Formula  Symmetry  Case  Functional  Result
Mg3ZnS4  P4/mmm  at 6 GPa  PET-OMat-S (machine-learned potential)  enthalpy with the R-3m phase taken as zero -2.88 meV atom⁻¹
monoclinic CaMgCl4  C2/m, no. 12  [010] axis strained uniaxially by -1%  PET-OMAD-S+D3(BJ) (machine-learned potential)  volume 23 A^3/atom
cubic HfVMnOs  F-43m, no. 216  -  DFT (PBE)  volumetric mass density 13.38 g/cm³; mean distance to the closest neighbouring atom 2.674 Å; a-axis length 6.176 Å; avg. NN distance at the Hf site (8 neighbors) 2.674 Å
trigonal ZrMoN2  P-3m1, no. 164  +1.5% isotropic strain within the (11-20) plane  DFT (PBEsol)  density of states within about 0.2 eV of the Fermi energy 0.316 states/eV per atom
cubic tin(IV) sulfide (SnS2)  Fd-3m, no. 227  -  optB88-vdW  relative energy E_rel (reference: P63mc structure) 3.63 meV atom⁻¹
trigonal In3GaSe4  P3m1, no. 156  [1-100] axis strained uniaxially by -2.4%  DFT (LDA)  calculated energy band gap 0.3 eV
orthorhombic iron monoboride (FeB)  Pnma, no. 62  -2% isotropic strain within the (010) plane  PET-OMat-S (machine-learned potential)  total energy per atom referenced to zero strain 8.351 meV atom⁻¹; average in-plane stress (tensile positive) -8.113 GPa
trigonal MoSeTe  P3m1, no. 156  -  rev-vdW-DF2  a-axis length 3.424 Å; unit-cell parameter c 27.16 Å; volumetric mass density 7.290 g/cm³; mean distance to the closest neighbouring atom 2.627 Å; d_min(Te–first shell) 2.717 Å; largest Te–ligand distance in the first coordination shell 2.729 Å